Simulation summary

r2SCAN with half a core hole predicts that an O atom (of a hydroxyl; neighbours Ga at 1.86 Å (which has 4 O), Ga at 1.93 Å (4 O); H at 0.997 Å; 1.0 Å from the defect) at interstitial H (charge +1; as a hydroxyl; nearest metals Ga at 2.4 Å, Ga at 2.5 Å, Zn at 2.9 Å, Zn at 3.1 Å and Ga at 3.2 Å) in a-InGaZnO4 (low density, 5.24 g/cc) (1 eV broadening, energy scale calibrated to ZnO's measured peak) (remark: not checked against measurements; a learned potential made the glass) has a peak absorption cross section at the oxygen K edge (1st peak out of 2) of 1.82 Mb and a σ_abs at O K-edge peak 2 of 2 of 0.67 Mb.